Within DFT (r2SCAN), ScMoO3 in R3c, No. 161 is found to have a volume of 11.7 Å³/atom.